When SiMe3(NMe2) adsorbed on bare Si(100), with buckled dimers (p(2×2)) (molecular adsorption, coverage 0.85 nm⁻²) is calculated with RPBE-D3//r²SCAN+rVV10 (remark: the same calculation in r2SCAN+rVV10 missed its lab check), the binding energy to the surface (negative if bound) is -1.32 eV.
We ran ωB97M-V//r²SCAN+rVV10 on MeOH adsorbed on a free monolayer of h-BN (coverage 0.74 per nm², intact) (remark: not checked against measurements) and found that its binding energy to the surface (negative if bound) is -0.23 eV.
We ran r²SCAN+rVV10 on POCl3 adsorbed on α-cristobalite SiO2(101) with 4.9 single silanols per nm² (coverage 0.61 per nm², intact) (remark: this method missed its lab check) and found that its binding energy to the surface (negative if bound) is -0.67 eV.
We ran r²SCAN+rVV10 on SiMe3(OH) adsorbed on bare anatase TiO2(101) (coverage 0.86 per nm², intact) (remark: not checked against measurements) and found that its binding energy to the surface (negative if bound) is -1.34 eV.
We ran RPBE-D3//r²SCAN+rVV10 on tBuOH adsorbed on bare monoclinic HfO2(-111) (coverage 0.76 per nm², intact) (remark: at best metastable, as a reacted form is lower in r2SCAN+rVV10) and found that its binding energy to the surface (negative if bound) is -1.35 eV.
We ran RPA+rSE@PBEsol//r²SCAN+rVV10 on ZnEt2 adsorbed on amorphous Al2O3 with 7.2 OH per nm² (coverage 0.45 per nm², intact) (remark: not checked against measurements; one small patch, and a learned potential made the glass; the surface is metastable, as it has a lower form; at best metastable, as a reacted form is lower in r2SCAN+rVV10) and found that its binding energy to the surface (negative if bound) is -1.04 eV.
When SiI3OC(CH3)(CHC(CH3)(O)) adsorbed on Ru/Si-terminated CsCl-type RuSi(110) is calculated with rev-vdW-DF2 (remark: this method missed its lab check; a lower, chelated state may have been missed), the ΔE_ads (negative for stable adsorption) is -1.72 eV and the formation energy, gas references CH4, H2O, SiH4, HI and H2 is 1.19 eV.
We ran r²SCAN+rVV10//rev-vdW-DF2 on MoOI adsorbed on Si-terminated Mo3Si(110) (remark: the same calculation in rev-vdW-DF2 missed its lab check) and found that its ΔE_ads (negative for stable adsorption) is -5.38 eV and its formation energy relative to Mo(s), HI(g), H2O(g) and H2(g) is -2.15 eV.
When PH3 adsorbed on an amorphous Si2N2O surface terminated with 1.7 NH2, 3.4 OH and 3.4 NH groups per nm² (molecular adsorption, coverage 0.85 nm⁻²) is calculated with HSE06-D3//r²SCAN+rVV10 (remark: not checked against measurements; one small patch, and a learned potential made the glass; the surface is metastable, as it has a lower form), the binding energy to the surface (negative if bound) is -0.38 eV.
When EtCOOH adsorbed on Ru(0001), with a quarter layer of O in hcp hollows (2×2) (molecular adsorption, coverage 0.99 nm⁻²) is calculated with rev-vdW-DF2 (remark: not checked against measurements), the binding energy to the surface (negative if bound) is -1.26 eV.
When HfCl4 adsorbed on bare β-Si3N4(10-10) (coverage 0.76 per nm², intact) is calculated with r²SCAN+rVV10 (remark: not checked against measurements; partly dissociated, with a bond stretched by over 18%; at best metastable, as a reacted form is lower in r2SCAN+rVV10), the binding energy to the surface (negative if bound) is -1.94 eV.
When CO adsorbed on fluorinated rutile SnO2(110), with 4.7 terminal F and 4.7 bridging F per nm² (coverage 0.78 per nm², intact) is calculated with r²SCAN+rVV10 (remark: not checked against measurements; depends on the slab's thickness), the binding energy to the surface (negative if bound) is -0.22 eV.